First-principles data

formula  symmetry  system  functional  remark  result
α-Al2O3  R-3c  Ga on Al's site next to a vacancy of O, charge +2, atom: Ga with 5 O at 1.82 to 2.06 Å, part of the defect  r2SCAN ΔSCF  such values missed their lab check, which had only other elements  Ga 2p BE shift referenced to the gallium-on-aluminum defect with charge 0 1.22 eV; Ga 2p initial-state CLS vs. Ga_Al (q = 0) 1.30 eV; final-state component of the Ga 2p CLS (vs. Ga_Al with q = 0) -0.08 eV
amorphous HfO2 with 6.7 OH per nm²  -  C atom (bonded to H and 2 N; C-N 1.33 to 1.34 Å) of intact adsorbed 1,2,4-triazole, coverage 0.84 per nm²  HSE06 ΔSCF on r2SCAN+rVV10 geometries  not checked against measurements; one small patch, and a learned potential made the glass; less sure, as electrons probably drifted into a level that the hole pulls down  core-level C 1s binding-energy shift (relative to C bonded to H and 2 N in gaseous triazole, 1.32 and 1.34 Å from its heavy neighbours) -0.92 eV
polar o-phase (Pca21) Hf₀.₅Zr₀.₅O₂ (111) film with 5 layers of metal ions and vacuum on both sides  -  P ∥ c, alternating Hf/Zr planes, 2 × (OH⁻ on the P+ face, H⁺ on the P− face) adsorbed per 45 Å²  r2SCAN on r2SCAN+rVV10 geometries  not checked against measurements; it may have no barrier to the lower form; sensitive to the arrangement of H; only metastable  ΔE_vac (P+ surface minus P− surface) 0.28 eV
one Na atom on free-standing monolayer 1H-MoSe2 with O in place of one Se of the upper face  -  -  RPBE on r2SCAN+rVV10 geometries  the same calculation in r2SCAN+rVV10 missed its lab check  adsorption energy at the most stable site, relative to the isolated atom (positive = bound) 1.00 eV; energy at the top of the pass-through barrier, relative to the atom far from the sheet 4.34 eV; energy of the lowest-energy site referenced to the adatom on the pristine sheet -0.46 eV; ΔE_TS for passing through the sheet (ref. adatom on pristine sheet) 4.89 eV
RhSi  P2₁3  Si self-interstitial  RPBE + defect scattering theory  not checked against measurements; only the initial slope, as a whole at.% may add far less; may not be converged with the cell's size; a host atom left its site as it relaxed  specific residual resistivity (dilute limit) 549 μΩ cm per at.%
CH₃CH₂O* dissociation to CH₃CHO* + H* at the (110) surface of molybdenum  -  -  rev-vdW-DF2  this method missed its lab check  activation barrier relative to the adsorbed reactant 0.80 eV
amorphous ternary oxide containing indium and zinc in a mole ratio of 2 to 1  -  O atom (bonded to 3 In; 3.22 Å from the defect) at interstitial H (charge +1; as a hydroxyl; nearest metals Zn at 2.3 Å, In at 2.6 Å, In at 2.7 Å, In at 2.8 Å and In at 2.8 Å)  LAK on r2SCAN geometries  such values missed their lab check; a learned potential made the glass  ¹⁷O NMR quadrupolar coupling parameter C_Q -3.91 MHz
C_Ta in TaSi₂(101̄2) (Si-terminated, site depth 3.3 Å)  -  carbon relaxes away from the ideal site  RPBE on rescaled rev-vdW-DF2 geometries  the same calculation in rev-vdW-DF2 missed its lab check on pure metals; a host atom moved far off its site; reference state: a host atom moved far off its site; reference state: metastable, as the impurity lies lower away from the site  energy of the impurity at this site relative to the same kind of site 4.2 Å deep (negative means more stable here) -0.87 eV
InGaZnO₄  P2/m  Tc-on-Ga substitution, Ga and Zn ordered in rows, charge +2, spin 1, about Cs symmetry, nucleus: Zn with 4 O at 1.93 to 2.05 Å, 3.29 Å from the atom with the most spin, mean of 2 alike  HSE06  the isotropic part lacks core polarization  ⁶⁷Zn principal hyperfine coupling constant (smallest in magnitude) 3.37 MHz; ⁶⁷Zn principal hyperfine coupling constant (intermediate in magnitude) 3.53 MHz; ⁶⁷Zn principal hyperfine coupling constant (largest in magnitude) 4.18 MHz
bare (111)-oriented copper surface  -  surface Cu atom (bonded to 9 Cu, and to S of the adsorbate; 0.1 Å above the adsorbate-free surface's top heavy atom) beside intact adsorbed thiophene, adsorbate coverage of 1.14 per nm²  RPBE ΔSCF on r2SCAN+rVV10 geometries  its lab check passed, but had no case like this  Fermi-referenced Cu 2p3/2 XPS binding energy calibrated to a single measured peak 932.84 eV; ΔE_B(Cu 2p3/2) relative to the substrate line 0.03 eV
interstitial H in amorphous In-Ga-Zn oxide (In:Ga:Zn = 1:3:2)  -  168-atom sample no. 7, Fermi level at the conduction band minimum, against ½H2  HISS  a learned potential made the glass; not checked against measurements  formation energy at the most stable site in charge state +1 -0.09 eV; minimum formation energy across sites in the -1 charge state, excluding non-hydride configurations at -1 -0.18 eV; E_form at the most stable site (OH beside 2 trapped e⁻, q = -1) -0.29 eV
GaN  -  Ti interstitial defect, each chemical potential set to the energy per atom of the pure element  rev-vdW-DF2 with HSE06 band edges  a lower state may be missing; an unsure finite-size correction; not checked against measurements  formation energy ΔE_f with the Fermi level at the center of the bandgap 3.60 eV; favoured charge state with the Fermi energy at the middle of the band gap 3 e
diamond-cubic Ge  Fd-3m  Mn on Ge's site, in its lowest form at each charge  HSE06  it may have changed its form  CTL (0/-1) from the valence band edge at -1% strain, [110] uniaxial loading, most favourable orientation 0.057 eV
a-SiO₂ with OH:Si = 1:6 (Si₃₆O₇₅H₆ cell)  -  one HCl molecule, lowest-energy interstitial site of one cell, centre 2.49 Å from the nearest pristine host atom, shortest contact with the host H···O 1.69 Å, static configuration  r2SCAN+rVV10  the glass is a bond-switching model  highest harmonic normal-mode frequency of the gas species with the glass network fixed 2280 cm-1; 2nd highest harmonic normal-mode frequency of the gas species with the glass network fixed 760 cm-1; guest harm. vib. freq. (3rd highest, glass fixed) 560 cm-1; 4th highest harmonic frequency of the guest (host atoms fixed) 160 cm-1; 5th highest harmonic frequency of the guest (host atoms fixed) 130 cm-1; 6th highest harmonic frequency of the guest (host atoms fixed) 80 cm-1
dried a-SiO₂ with strained, exposed Si and 1.4 × 10¹⁴ free OH groups per cm²  -  loss peak (mostly the O-H stretch of OH bonded to Si) in the infrared difference spectrum (after less before, reacting groups only, field normal to the surface, 20 cm-1 line width) of the step O-H* + SiMe3(NMe2) → O-SiMe3* + HNMe2, 1.5 nm² supercell  r2SCAN+rVV10  such values missed their lab check in r2SCAN+rVV10; one small patch, and a learned potential made the glass; the product may have lower forms  harm. freq. 3845 cm-1
gaseous CF2I  -  name: difluoroiodomethyl radical  B2GP-PLYP-D3(BJ)//ωB97X-D3(BJ)  not checked against measurements  VIE 9.18 eV; vertical electron affinity (VEA) 0.88 eV; adiabatic electron affinity (AEA) 2.37 eV; vertical electron detachment energy of the anion 3.27 eV